(-111) face of monoclinic-phase HfO<sub>2</sub> hydroxylated to 2.3 terminal and 2.3 bridging OH nm⁻² with 2.3 coadsorbed H<sub>2</sub>O nm⁻², surface Hf atom (bonded to 6 O, and to N of the adsorbate; 1.9 Å below the adsorbate-free surface's top heavy atom) beside reacted Sn(NMe2)4 (turned into C8H25N4Sn (with H from the slab, on Hf and O)), coverage 0.76 per nm² by HSE06 ΔSCF on r2SCAN+rVV10 geometries (remark: its lab check passed, but had no case like this; other products may be lower; less sure for a transition metal in a compound) => Hf 4f7/2 relative binding energy (substrate line set to zero) 0.11 eV